DFT results

With DFT (r2SCAN), we obtain for RhAl (CsCl prototype), Σ5 (310)[001] symmetric tilt GB, Al on Rh site (Rh site at 1.3 Å from the GB plane, 1 antisite/0.84 nm²) (remark: not checked against measurements) a ΔE$_{seg}$ from a substitutional site in bulk RhAl (negative = attractive) of -2.02 eV.
Calculations on S replacing Al at the coincidence interface of RhAl(110) with O-terminated α-quartz SiO$_{2}$(0001) (Γ = 1/1.25 atoms/nm², 10:6 interface supercell, twisted by 0°, SiO$_{2}$ lattice strained 0.9% and -1.1%) with RPBE (remark: not checked against measurements; an idealized interface, with no sites tried inside the SiO2; the partner has distorted; a lower structure may exist; the solute relaxes over 1 Å off that site) yield an energy of the solute at its most stable segregation site minus that on a substitutional site in bulk RhAl of -1.80 eV.